Calculated properties

When C on O's site next to a vacancy of O in monoclinic ZrO2 (P21/c) (charge -1, spin 1/2, on the O site with 4 Zr at a mean 2.21 Å and the O site with 3 Zr at a mean 2.09 Å, about C1 symmetry, nucleus: Zr with 6 O at 2.04 to 2.28 Å, with the most spin) is calculated with HSE06 hybrid DFT (remark: hardly checked against measurements for such a metal; much of the isotropic part may be the PAW potential's error; the isotropic part is numerically unsure by about 3 MHz; the orbital term is left out, and may be large; the isotropic part lacks core polarization), the A(⁹¹Zr) principal value (smallest in magnitude) is -78.7 MHz, the zirconium-91 principal hyperfine coupling (intermediate in magnitude) is -90.4 MHz and the largest-magnitude principal value of the ⁹¹Zr hyperfine tensor is -131 MHz.
We ran HSE06 hybrid DFT on hafnium-site copper in ordered Hf0.5Zr0.5O2 (Pc) (polar orthorhombic phase, Hf and Zr in alternate (001) planes, charge -1, spin 1, about C1 symmetry, nucleus: Zr with 7 O at 2.04 to 2.28 Å, 3.5 Å from the atom with the most spin) (remark: hardly checked against measurements for such a metal; the isotropic part is numerically unsure by about 3 MHz; the isotropic part lacks core polarization) and found that its A(⁹¹Zr) principal value (smallest in magnitude) is -2.20 MHz, its zirconium-91 principal hyperfine coupling (intermediate in magnitude) is -2.53 MHz and its largest-magnitude principal value of the ⁹¹Zr hyperfine tensor is -6.71 MHz.